Relaxed structures from a DFT study of these cases:
- an O vacancy with added 2 H near the interface of HfO2/SiO2 on Si(001) (model 2)
- an O vacancy near the interface of HfO2/SiO2 on Si(001) (model 2)

They can include metastable forms and reference structures, such as a clean host or a free molecule. Learned potentials proposed many of the starting structures, and made any amorphous part.

A periodic cell (H6Hf33O129Si122), relaxed in r2SCAN:
290
Lattice="10.8885 0 0 0 10.8885 0 -0.2638 -0.329 39.0348" pbc="T T T"
O 2.77 8.145 0.233
O 7.974 8.07 0.178
O 2.686 2.651 0.34
Si 9.049 9.256 0.545
Si 7.382 1.712 0.619
Si 1.683 6.968 0.579
Si 1.595 1.503 0.735
Si 9.001 3.524 0.7
Si 6.86 6.963 0.652
Si 3.868 9.272 0.717
Si 3.762 3.791 0.795
Si 10.807 8.106 1.714
Si 5.491 2.609 1.837
Si 10.795 2.623 1.947
Si 8.053 5.325 1.885
Si 2.7 10.809 2.027
Si 8.123 10.846 2.026
Si 2.645 5.397 2.064
Si 5.394 8.119 2.059
Si 9.487 6.729 3.179
Si 1.243 9.425 3.246
Si 4.12 1.293 3.296
Si 1.23 4.033 3.334
Si 6.721 4.01 3.302
Si 9.543 1.241 3.377
Si 4.051 6.721 3.389
Si 6.723 9.524 3.379
Si 2.693 2.668 4.62
Si 8.125 2.654 4.645
Si 2.632 8.102 4.646
Si 8.143 8.099 4.609
Si 5.378 -0.04 4.747
Si 5.398 5.347 4.713
Si 10.788 5.413 4.661
Si -0.017 10.772 4.711
Si 1.357 1.289 6.005
Si 6.77 1.325 6.044
Si 9.458 4.032 6.021
Si 1.291 6.747 6.02
Si 6.78 6.743 6.004
Si 9.473 9.44 6.042
Si 3.988 9.458 6.035
Si 4.019 4.008 6.053
Si -0.027 2.662 7.341
Si 2.671 -0.059 7.41
Si 8.114 -0.053 7.386
Si 5.414 2.671 7.41
Si 2.656 5.394 7.383
Si 8.118 5.395 7.39
Si -0.047 8.095 7.401
Si 5.387 8.093 7.356
Si 4.056 1.292 8.745
Si 9.49 1.326 8.722
Si 1.31 4.02 8.734
Si 4.027 6.75 8.748
Si 6.739 9.461 8.722
Si 6.778 4.046 8.77
Si 9.473 6.751 8.758
Si 1.297 9.469 8.765
Si 5.402 -0.075 10.101
Si 10.793 -0.062 10.09
Si 2.702 2.669 10.073
Si 8.179 2.704 10.126
Si -0.066 5.37 10.091
Si 5.4 5.4 10.107
Si 2.681 8.126 10.129
Si 8.108 8.133 10.098
Si 1.298 1.307 11.37
Si 6.808 1.286 11.403
Si 1.278 6.734 11.431
Si 4.087 3.993 11.454
Si 6.753 6.781 11.458
Si 4.043 9.494 11.511
Si 9.413 9.514 11.499
Si 9.52 4.078 11.561
Si 2.694 5.379 12.729
Si 2.608 0 12.776
Si 0.063 2.645 12.821
Si 5.51 2.617 12.784
Si 10.777 8.105 12.778
Si 8.089 0.03 12.911
Si 8.066 5.451 12.885
Si 5.444 8.14 12.861
Si 4.025 1.332 14.11
Si 4.057 6.698 14.09
Si 1.259 9.459 14.094
Si 9.499 1.447 14.221
Si 6.866 3.919 14.238
Si 1.526 3.951 14.181
Si 9.371 6.906 14.267
Si 6.672 9.577 14.327
H 9.549 4.124 14.838
Si 10.668 5.154 15.101
Si 5.068 4.985 15.314
Si 2.751 8.165 15.351
Si 10.667 10.695 15.424
Si 3.505 3.201 15.47
Si 4.832 10.538 15.552
Si 8.301 8.59 15.704
Si 8.566 3.041 15.773
O 3.805 9.298 15.929
O 9.457 9.717 16.073
O 1.934 7.333 16.514
H 0.48 0.365 16.617
O 0.167 5.265 16.677
H 5.345 5.37 16.731
H 8.478 0.361 16.787
O 5.017 0.367 17.011
O 3.883 2.761 17.045
O 7.988 1.151 17.069
O 7.613 8.319 17.191
Si 1.049 6.359 17.451
Si 4.648 1.647 17.938
O -0.059 7.272 18.201
O 2.013 5.481 18.432
Si 7.521 1.139 18.651
O 6.098 1.95 18.66
Si 7.453 8.833 18.722
O 7.375 10.426 18.928
O 3.612 7.387 18.985
O 3.561 1.402 19.144
O 6.152 8.151 19.426
O 4.202 9.873 19.394
O 8.608 1.804 19.641
Si 2.947 6.045 19.621
Si 10.27 7.707 19.638
O 8.716 8.244 19.578
Si 4.599 8.375 19.807
Si 3.623 0.226 20.229
O 4.164 5.136 20.15
O 0.453 8.642 20.331
O 10.419 3.621 20.592
O 9.957 6.389 20.581
O 6.771 5.596 20.808
Si 9.615 2.219 20.878
O 1.91 6.358 20.858
O 2.208 10.629 20.919
O 10.707 0.984 21.065
Si 5.342 4.984 21.26
O 4.102 8.163 21.349
O 4.563 0.607 21.468
O 5.432 3.422 21.649
Hf 8.225 6.571 21.683
Hf 1.913 8.321 21.687
Hf 0.22 5.075 21.829
Si 1.03 0.387 21.942
O 6.92 10.339 21.858
O 8.737 2.284 22.252
O 9.044 8.575 22.374
Si 5.557 0.044 22.581
O 6.744 7.775 22.599
O 0.71 9.853 22.707
O 9.154 5.295 22.81
O 4.991 5.608 22.777
Si 7.585 9.18 22.781
O 1.682 1.422 22.953
O 0.523 7.173 22.965
O -0.019 3.547 23.07
O 2.026 4.859 23.138
O 2.826 8.006 23.491
O 5.939 1.299 23.565
Hf 5.344 3.45 23.598
Hf 4.843 7.615 23.621
O 5.073 9.724 23.55
Hf 9.095 3.25 23.948
Hf 10.438 8.696 24.036
Hf 1.6 3.045 24.139
O 7.145 3.85 24.256
O 7.737 9.772 24.279
O 3.667 2.698 24.355
Hf 1.93 6.399 24.479
O 8.958 7.618 24.955
O -0.13 2.318 25.24
O 3.766 6.466 25.213
Hf 6.68 0.406 25.35
O 8.264 1.797 25.313
O 0.563 5.116 25.333
O 6.097 7.438 25.259
O 0.015 10.139 25.427
O 0.667 7.711 25.623
O 5.199 4.341 25.851
O 9.039 4.416 25.922
Hf 9.936 6.258 26.142
O 2.034 3.32 26.151
Hf 9.818 0.756 26.333
O 5.814 1.935 26.281
Hf 7.508 8.524 26.343
Hf 7.137 3.584 26.417
Hf 3.907 2.728 26.454
O 5.664 10.011 26.45
O 8.215 10.447 26.622
Hf 5.151 6.271 26.773
Hf 0.212 3.647 27.043
O 3.097 8.768 27.234
Hf 1.196 9.349 27.159
O 3.33 0.961 27.304
O 6.812 5.212 27.545
O 8.959 7.527 27.462
O 9.742 2.261 27.711
O 6.286 7.762 27.798
O 0.102 0.006 27.9
O 10.692 5.482 27.874
Hf 4.477 10.115 28.158
O 7.271 2.796 28.329
O 3.869 3.504 28.346
O 3.826 6.194 28.285
O 0.754 7.95 28.485
O 1.123 2.695 28.551
O 6.465 10.122 29.07
Hf 2.912 1.89 29.217
O 2.332 9.987 29.237
Hf 9.92 7.095 29.294
Hf 2.726 7.711 29.311
O 4.609 0.824 29.474
Hf 10.531 1.342 29.472
Hf 7.167 4.481 29.54
Hf 6.61 1.264 29.586
O 8.623 0.751 29.67
O 4.48 8.593 29.652
O 8.873 5.423 29.758
Hf 6.436 8.127 29.827
Hf 4.14 4.79 30.031
O 5.944 6.04 30.001
O 8.571 8.42 30.063
O 5.646 3.193 30.273
O 1.524 1.228 30.518
O 2.724 6.034 30.567
O 2.9 3.28 30.838
O 10.514 10.457 30.817
O -0.152 6.408 30.998
O 10.501 2.82 31.05
O 1.814 8.205 31.126
Hf 1.644 10.171 31.222
Hf 8.53 10.294 31.256
O 7.851 3.783 31.381
O 6.993 1.092 31.525
Hf 9.704 4.694 31.58
O 6.795 9.146 31.665
Hf 1.389 2.712 32.046
O 3.394 10.361 32.089
O 4.959 4.763 32.151
Hf 6.134 2.874 32.327
Hf 1.542 6.51 32.286
O 0.792 4.566 32.512
O 5.321 7.459 32.664
O 1.146 0.735 32.938
O 4.646 1.648 32.863
Si 6.187 8.75 33.13
Si 4.735 6.018 33.192
O 8.863 10.354 33.224
Si 4.206 0.161 33.288
O 9.016 5.381 33.283
O 3.162 6.208 33.408
O 0.556 7.616 33.591
O 5.367 10.004 33.741
O 6.561 3.32 34.193
O 7.407 8.443 34.167
Si 1.698 0.934 34.45
O 1.622 2.633 34.392
O 5.632 5.77 34.503
O 3.185 0.356 34.578
Si 8.547 9.554 34.599
Si 9.261 5.156 34.854
O 10.221 3.833 35.005
Si 0.031 7.669 35.101
Si 6.415 4.546 35.213
O 9.91 8.931 35.239
Si 0.835 3.598 35.528
O 10.038 6.383 35.532
O 0.783 0.422 35.664
O 7.898 4.972 35.691
O 1.656 4.942 35.755
O 7.904 10.439 35.815
O 1.339 7.584 36.095
O 5.512 4.282 36.527
Si 1.96 6.216 36.73
O 0.772 2.704 36.872
O 3.58 6.243 36.895
Si 0.249 1.172 37.01
O 9.536 1.145 37.073
Si 8.362 0.042 37.281
Si 4.71 5.254 37.537
O 7.138 0.749 38.103
O 1.193 5.937 38.148
O 9.015 9.719 38.163
O 0.857 0.509 38.344
H 9.118 3.578 38.349
O 5.785 6.141 38.361
O 3.935 4.216 38.476
H 4.231 9.541 38.545

A periodic cell (H6Hf33O129Si122, charge +2), relaxed in r2SCAN:
290
Lattice="10.8885 0 0 0 10.8885 0 -0.2638 -0.329 39.0348" pbc="T T T"
O 7.955 8.011 0.198
O 2.748 8.099 0.242
O 2.673 2.595 0.352
Si 1.667 6.912 0.53
Si 9.028 9.204 0.506
Si 7.367 1.657 0.574
Si 6.834 6.9 0.625
Si 1.576 1.44 0.692
Si 8.987 3.475 0.655
Si 3.856 9.223 0.68
Si 3.75 3.741 0.756
Si 10.789 8.049 1.708
Si 5.479 2.544 1.831
Si 10.772 2.57 1.925
Si 8.037 5.26 1.874
Si 2.624 5.346 2.046
Si 5.37 8.064 2.049
Si 2.684 10.75 2.011
Si 8.101 10.796 2.014
Si 9.469 6.666 3.153
Si 1.225 9.368 3.224
Si 4.101 1.231 3.271
Si 6.703 3.948 3.287
Si 1.216 3.971 3.3
Si 9.523 1.187 3.353
Si 4.026 6.664 3.368
Si 6.71 9.461 3.351
Si 2.672 2.603 4.614
Si 8.103 2.59 4.649
Si 2.607 8.044 4.647
Si 8.124 8.029 4.607
Si 5.375 5.283 4.706
Si 10.772 5.35 4.65
Si 10.847 10.711 4.702
Si 5.363 10.786 4.737
Si 1.332 1.224 5.992
Si 6.749 1.254 6.038
Si 3.995 3.945 6.038
Si 9.444 3.969 6.003
Si 1.268 6.68 6.01
Si 6.755 6.678 5.992
Si 3.973 9.397 6.018
Si 9.455 9.371 6.027
Si -0.049 2.599 7.346
Si 5.386 2.604 7.412
Si 2.634 5.326 7.391
Si 8.101 5.328 7.386
Si 5.362 8.028 7.361
Si 10.815 8.025 7.409
Si 2.647 10.761 7.406
Si 8.093 10.754 7.394
Si 4.027 1.222 8.736
Si 9.468 1.255 8.708
Si 1.283 3.956 8.737
Si 4 6.688 8.748
Si 6.718 9.379 8.728
Si 6.758 3.979 8.751
Si 9.448 6.674 8.759
Si 1.283 9.394 8.758
Si 2.675 2.598 10.085
Si 8.149 2.629 10.119
Si 5.388 5.338 10.105
Si 10.802 5.307 10.119
Si 8.075 8.033 10.126
Si 5.372 10.741 10.105
Si 10.777 10.756 10.089
Si 2.647 8.048 10.153
Si 1.272 1.234 11.375
Si 6.775 1.22 11.39
Si 4.072 3.937 11.432
Si 9.481 3.99 11.55
Si 1.244 6.67 11.475
Si 6.728 6.679 11.504
Si 4.023 9.416 11.513
Si 9.399 9.431 11.475
Si 2.584 -0.078 12.795
Si 5.461 2.546 12.782
Si 0.009 2.561 12.826
Si 2.679 5.288 12.755
Si 10.715 8.039 12.84
Si 8.05 -0.077 12.872
Si 8.045 5.319 12.933
Si 5.415 8.073 12.901
Si 3.984 1.292 14.097
Si 4.003 6.659 14.129
Si 1.249 9.405 14.123
Si 9.492 1.263 14.166
Si 1.463 3.829 14.165
Si 6.751 3.848 14.274
Si 9.286 6.777 14.303
Si 6.667 9.532 14.323
H 1.261 6.679 14.63
Si 0.285 5.611 15.034
Si 4.992 4.95 15.361
Si 2.77 8.185 15.448
Si 3.437 3.155 15.474
Si 10.652 10.596 15.483
Si 8.373 2.706 15.641
Si 4.868 10.574 15.579
Si 8.269 8.521 15.737
O 3.866 9.325 15.89
H 9.293 3.812 16.022
O 9.526 9.519 16.02
O 0.47 5.417 16.635
H 0.414 0.332 16.663
H 5.303 5.303 16.774
O 2.091 7.564 16.784
O 5.031 0.443 17.003
O 8.003 1.855 16.974
O 3.796 2.743 17.031
O 7.54 8.348 17.188
Si 1.178 6.493 17.601
Si 4.627 1.702 17.973
O -0.044 7.291 18.264
Si 7.579 1.446 18.503
O 7.504 10.702 18.533
O 6.063 2.081 18.646
O 2.127 5.605 18.561
Si 7.548 9.092 18.66
O 3.857 7.432 19.104
O 3.552 1.481 19.176
O 8.89 8.631 19.421
O 4.175 9.968 19.415
O 6.299 8.49 19.513
O 8.642 2.016 19.57
Si 10.305 7.876 19.67
Si 3.061 6.171 19.754
Si 4.727 8.536 19.908
Si 3.612 0.312 20.276
O 4.188 5.161 20.268
O 0.565 8.746 20.318
O 10.443 3.809 20.579
O 9.906 6.579 20.618
Si 9.64 2.4 20.844
O 6.792 5.771 20.818
O 2.001 6.544 20.944
O 2.201 -0.143 20.966
O 10.722 1.151 21.022
Si 5.413 5.102 21.33
O 4.563 0.678 21.511
O 4.228 8.373 21.455
O 5.548 3.548 21.706
O 6.959 10.44 21.715
Hf 8.245 6.658 21.81
Hf 1.931 8.494 21.776
Hf 0.245 5.222 21.873
Si 0.998 0.531 21.952
O 8.748 2.446 22.202
O 9.098 8.612 22.231
Si 5.684 0.201 22.536
O 6.817 7.951 22.686
Si 7.709 9.35 22.671
O 0.648 10.002 22.712
O 5.069 5.763 22.826
O 9.225 5.405 22.904
O 1.674 1.552 22.956
O 0.556 7.349 23.006
O 0.014 3.651 23.055
O 2.031 5.014 23.156
O 6.1 1.47 23.466
Hf 5.413 3.479 23.648
O 2.91 8.187 23.57
Hf 4.914 7.706 23.671
O 5.394 9.972 23.707
Hf 9.132 3.317 23.952
O 8.176 10.075 24.041
Hf 1.633 3.173 24.145
Hf 10.348 8.865 24.077
O 3.684 2.749 24.327
O 7.204 3.971 24.289
Hf 1.944 6.552 24.51
O 8.928 7.72 25.004
Hf 6.706 0.351 25.236
O -0.114 2.4 25.23
O 3.807 6.517 25.202
O 8.274 1.839 25.282
O 6.141 7.475 25.318
O 0.622 5.208 25.355
O 0.09 10.25 25.442
O 0.64 7.818 25.65
O 5.213 4.314 25.873
O 9.092 4.457 25.945
O 5.836 1.903 26.148
Hf 9.95 6.321 26.138
O 2.063 3.35 26.16
Hf 9.812 0.817 26.299
Hf 3.914 2.654 26.438
Hf 7.172 3.561 26.411
Hf 7.468 8.521 26.506
O 5.729 9.985 26.458
O 8.227 10.44 26.538
Hf 5.156 6.224 26.772
Hf 0.232 3.696 27.04
O 3.307 0.857 27.201
Hf 1.223 9.432 27.181
O 3.098 8.689 27.296
O 6.843 5.196 27.545
O 8.938 7.508 27.514
O 9.726 2.313 27.694
O 0.05 0.032 27.904
O -0.156 5.546 27.878
O 6.213 7.722 27.882
Hf 4.516 10.035 28.148
O 7.237 2.757 28.315
O 3.859 3.349 28.346
O 3.808 6.072 28.256
O 1.117 2.67 28.526
O 0.748 8.035 28.518
O 6.465 10.034 29.108
Hf 2.83 1.691 29.154
Hf 2.725 7.584 29.25
O 2.353 10.189 29.185
Hf 9.924 7.092 29.308
O 4.634 0.792 29.38
Hf 10.476 1.356 29.448
Hf 7.164 4.452 29.535
O 8.601 0.692 29.62
Hf 6.603 1.227 29.567
O 8.879 5.396 29.75
O 4.411 8.54 29.682
Hf 6.36 8.042 29.933
Hf 4.101 4.633 30.006
O 5.896 5.953 30.01
O 8.506 8.344 30.11
O 5.661 3.131 30.279
O 1.418 1.211 30.517
O 2.69 5.928 30.523
O 2.898 3.141 30.823
O 10.484 10.382 30.791
O 10.46 2.828 31.035
O -0.17 6.414 31.02
O 1.858 8.177 31.059
Hf 1.616 10.146 31.172
Hf 8.507 10.239 31.212
O 7.839 3.784 31.396
O 7.013 1.065 31.505
Hf 9.687 4.69 31.578
O 6.739 9.168 31.69
Hf 1.354 2.68 32.016
O 3.359 10.391 32.055
O 4.921 4.661 32.161
Hf 1.554 6.492 32.239
Hf 6.151 2.812 32.325
O 0.796 4.549 32.5
O 5.395 7.351 32.576
O 1.093 0.696 32.915
O 4.723 1.56 32.952
Si 6.16 8.683 33.131
Si 4.734 5.951 33.152
O 8.857 10.297 33.195
Si 4.178 0.093 33.301
O 9.007 5.379 33.296
O 3.176 6.22 33.378
O 0.575 7.597 33.575
O 5.253 9.852 33.779
O 6.618 3.297 34.187
O 7.387 8.394 34.168
Si 1.651 0.882 34.416
O 1.59 2.581 34.387
O 5.604 5.73 34.495
O 3.127 0.292 34.573
Si 8.542 9.502 34.557
Si 9.253 5.141 34.855
O 10.192 3.8 35.023
Si 0.033 7.639 35.071
Si 6.429 4.524 35.184
O 9.894 8.885 35.232
Si 0.814 3.552 35.505
O 10.068 6.345 35.54
O 0.722 0.381 35.639
O 1.659 4.884 35.739
O 7.89 4.987 35.708
O 7.903 10.404 35.782
O 1.341 7.555 36.086
O 5.524 4.236 36.51
Si 1.947 6.173 36.68
O 0.753 2.666 36.87
O 3.564 6.198 36.898
Si 0.223 1.138 36.977
O 9.51 1.114 37.117
Si 8.344 -0.005 37.238
Si 4.701 5.199 37.489
O 7.109 0.677 38.087
O 1.181 5.886 38.119
O 8.983 9.667 38.144
O 0.842 0.457 38.316
H 9.11 3.558 38.317
O 5.756 6.089 38.354
O 3.942 4.156 38.456
H 4.221 9.487 38.51

A periodic cell (H6Hf33O129Si122, charge +1, net moment 1 μB), relaxed in r2SCAN:
290
Lattice="10.8885 0 0 0 10.8885 0 -0.2638 -0.329 39.0348" pbc="T T T"
O 7.954 8.005 0.187
O 2.749 8.09 0.236
O 2.67 2.591 0.343
Si 1.663 6.909 0.55
Si 9.027 9.197 0.521
Si 7.362 1.65 0.595
Si 6.837 6.897 0.641
Si 1.575 1.438 0.707
Si 8.981 3.465 0.677
Si 3.853 9.214 0.699
Si 3.748 3.733 0.766
Si 10.786 8.044 1.709
Si 5.473 2.542 1.832
Si 10.772 2.56 1.933
Si 8.034 5.257 1.881
Si 2.624 5.337 2.047
Si 2.68 10.745 2.016
Si 8.099 10.786 2.017
Si 5.37 8.056 2.055
Si 9.468 6.662 3.164
Si 1.223 9.361 3.233
Si 4.099 1.226 3.28
Si 6.7 3.941 3.295
Si 1.214 3.965 3.31
Si 9.522 1.176 3.362
Si 4.026 6.655 3.376
Si 6.707 9.456 3.364
Si 2.671 2.598 4.615
Si 8.102 2.581 4.647
Si 2.607 8.035 4.645
Si 8.122 8.025 4.608
Si 5.373 5.276 4.709
Si 10.771 5.343 4.652
Si 10.847 10.703 4.705
Si 5.358 10.78 4.74
Si 1.333 1.217 5.997
Si 6.747 1.247 6.043
Si 3.994 3.937 6.045
Si 9.442 3.961 6.007
Si 1.268 6.673 6.015
Si 6.754 6.671 5.996
Si 3.969 9.389 6.022
Si 9.453 9.364 6.034
Si -0.05 2.592 7.342
Si 5.385 2.597 7.41
Si 2.632 5.32 7.389
Si 8.099 5.32 7.382
Si 5.359 8.02 7.358
Si 10.815 8.018 7.407
Si 8.09 10.748 7.391
Si 2.646 10.753 7.405
Si 4.025 1.215 8.738
Si 9.467 1.248 8.709
Si 1.282 3.948 8.738
Si 6.716 9.371 8.729
Si 6.756 3.974 8.753
Si 3.999 6.681 8.751
Si 9.448 6.667 8.758
Si 1.281 9.388 8.761
Si 2.673 2.591 10.079
Si 8.148 2.622 10.112
Si 5.386 5.331 10.101
Si 10.801 5.3 10.111
Si 2.646 8.042 10.15
Si 8.076 8.025 10.117
Si 5.37 10.732 10.099
Si 10.774 10.749 10.083
Si 1.272 1.225 11.372
Si 6.775 1.211 11.386
Si 4.07 3.929 11.431
Si 9.481 3.982 11.547
Si 1.243 6.66 11.472
Si 6.729 6.673 11.501
Si 4.024 9.41 11.514
Si 9.4 9.419 11.472
Si 2.678 5.28 12.746
Si 2.583 -0.085 12.785
Si 5.46 2.534 12.768
Si 0.009 2.555 12.815
Si 10.716 8.032 12.83
Si 8.049 -0.088 12.858
Si 8.045 5.312 12.923
Si 5.418 8.065 12.892
Si 3.983 1.285 14.094
Si 4.002 6.654 14.122
Si 1.25 9.396 14.119
Si 9.491 1.254 14.155
Si 1.454 3.831 14.163
Si 6.745 3.839 14.262
Si 9.286 6.771 14.299
Si 6.668 9.526 14.323
H 1.259 6.676 14.644
Si 0.278 5.606 15.031
Si 4.985 4.938 15.346
Si 2.776 8.182 15.433
Si 3.427 3.148 15.454
Si 10.649 10.588 15.467
Si 8.37 2.701 15.618
Si 4.872 10.569 15.561
Si 8.272 8.515 15.72
O 3.869 9.322 15.893
H 9.293 3.804 16.002
O 9.527 9.513 16.027
H 0.412 0.327 16.648
O 0.46 5.419 16.64
H 5.295 5.284 16.761
O 2.112 7.558 16.785
O 5.039 0.431 17
O 8.013 1.86 16.972
O 3.79 2.737 17.021
O 7.55 8.342 17.187
Si 1.183 6.498 17.585
Si 4.629 1.697 17.949
O -0.029 7.312 18.258
Si 7.579 1.449 18.487
O 7.515 10.703 18.539
O 6.061 2.078 18.64
O 2.113 5.61 18.572
Si 7.554 9.092 18.645
O 3.868 7.424 19.116
O 3.559 1.479 19.168
O 8.885 8.624 19.435
O 4.169 9.96 19.424
O 6.307 8.497 19.517
O 8.634 2.021 19.571
Si 10.312 7.886 19.658
Si 3.056 6.171 19.753
Si 4.737 8.533 19.911
Si 3.617 0.317 20.268
O 4.171 5.153 20.281
O 0.562 8.758 20.327
O 10.443 3.809 20.586
O 9.92 6.585 20.61
Si 9.635 2.398 20.837
O 6.781 5.78 20.81
O 2.206 -0.135 20.971
O 10.72 1.152 21.019
O 2.002 6.554 20.951
Si 5.408 5.103 21.326
O 4.564 0.683 21.51
O 4.241 8.37 21.464
O 5.557 3.552 21.707
O 6.965 10.453 21.723
Hf 8.245 6.675 21.78
Hf 1.935 8.504 21.77
Si 0.999 0.539 21.949
Hf 0.242 5.233 21.862
O 8.755 2.446 22.205
O 9.101 8.623 22.24
Si 5.684 0.212 22.535
O 6.819 7.958 22.68
Si 7.708 9.357 22.676
O 0.653 10.012 22.717
O 5.069 5.761 22.828
O 9.209 5.419 22.883
O 1.665 1.569 22.952
O 0.557 7.358 23.009
O 0.007 3.679 23.067
O 2.033 5.021 23.157
O 6.094 1.481 23.47
Hf 5.408 3.496 23.647
O 2.91 8.197 23.57
Hf 4.914 7.713 23.66
O 5.394 9.981 23.707
Hf 9.126 3.326 23.948
Hf 1.629 3.185 24.145
Hf 10.352 8.871 24.073
O 8.167 10.077 24.052
O 3.682 2.762 24.329
O 7.201 3.98 24.292
Hf 1.945 6.561 24.506
O 8.932 7.729 25.009
Hf 6.7 0.36 25.236
O -0.118 2.409 25.231
O 3.809 6.525 25.2
O 8.271 1.849 25.283
O 6.141 7.486 25.314
O 0.626 5.218 25.362
O 0.087 10.258 25.444
O 0.643 7.827 25.652
O 5.211 4.324 25.876
O 9.092 4.468 25.945
Hf 9.953 6.331 26.142
O 5.835 1.912 26.154
O 2.06 3.354 26.162
Hf 9.81 0.826 26.3
Hf 3.913 2.665 26.439
Hf 7.171 3.571 26.411
Hf 7.471 8.531 26.501
O 5.725 9.995 26.458
O 8.223 10.452 26.544
Hf 5.158 6.237 26.77
Hf 0.23 3.704 27.041
O 3.306 0.868 27.202
Hf 1.221 9.441 27.18
O 3.096 8.702 27.296
O 6.845 5.207 27.543
O 8.938 7.52 27.515
O 9.725 2.321 27.696
O 0.049 0.042 27.905
O -0.158 5.553 27.882
O 6.218 7.733 27.88
Hf 4.514 10.048 28.149
O 7.239 2.768 28.315
O 3.856 3.361 28.347
O 3.809 6.085 28.253
O 1.115 2.679 28.529
O 0.747 8.045 28.518
O 6.462 10.047 29.107
Hf 2.829 1.702 29.157
Hf 2.724 7.595 29.25
O 2.353 10.203 29.188
Hf 9.921 7.106 29.311
O 4.634 0.806 29.381
Hf 10.477 1.364 29.453
Hf 7.163 4.464 29.534
O 8.601 0.702 29.621
Hf 6.604 1.238 29.568
O 4.411 8.551 29.679
O 8.876 5.412 29.751
Hf 6.361 8.056 29.934
Hf 4.1 4.644 30.007
O 5.896 5.965 30.006
O 8.506 8.357 30.112
O 5.662 3.142 30.276
O 1.42 1.221 30.521
O 2.687 5.938 30.517
O 2.898 3.151 30.826
O 10.484 10.395 30.793
O 10.459 2.833 31.041
O -0.169 6.425 31.019
O 1.858 8.188 31.058
Hf 1.617 10.157 31.179
Hf 8.506 10.256 31.225
O 7.841 3.791 31.39
O 7.017 1.076 31.506
Hf 9.689 4.7 31.579
O 6.74 9.184 31.687
Hf 1.355 2.688 32.024
O 3.364 10.398 32.052
O 4.923 4.674 32.155
Hf 1.554 6.503 32.243
Hf 6.151 2.827 32.326
O 0.799 4.561 32.493
O 5.403 7.364 32.563
O 1.098 0.701 32.918
O 4.725 1.568 32.943
Si 4.743 5.965 33.147
Si 6.166 8.694 33.13
O 8.853 10.311 33.203
Si 4.181 0.103 33.3
O 9.006 5.386 33.291
O 3.184 6.236 33.366
O 0.58 7.605 33.576
O 5.256 9.862 33.776
O 6.61 3.312 34.183
O 7.393 8.402 34.162
Si 1.652 0.891 34.423
O 1.587 2.591 34.382
O 5.614 5.747 34.485
O 3.132 0.306 34.569
Si 8.543 9.512 34.57
Si 9.253 5.148 34.853
O 10.194 3.809 35.01
Si 0.04 7.645 35.077
Si 6.424 4.537 35.19
O 9.902 8.894 35.225
Si 0.811 3.56 35.511
O 10.063 6.355 35.531
O 0.73 0.387 35.642
O 1.652 4.894 35.739
O 7.89 4.993 35.702
O 7.899 10.399 35.794
O 1.344 7.555 36.087
O 5.513 4.247 36.502
Si 1.946 6.175 36.701
O 0.746 2.668 36.865
O 3.563 6.195 36.901
Si 0.223 1.137 36.988
O 9.51 1.107 37.103
Si 8.343 -0.009 37.259
Si 4.697 5.197 37.509
O 7.11 0.68 38.094
O 1.173 5.888 38.126
O 8.987 9.662 38.15
O 0.843 0.459 38.319
H 9.101 3.537 38.334
O 5.759 6.08 38.362
O 3.935 4.142 38.453
H 4.219 9.48 38.529
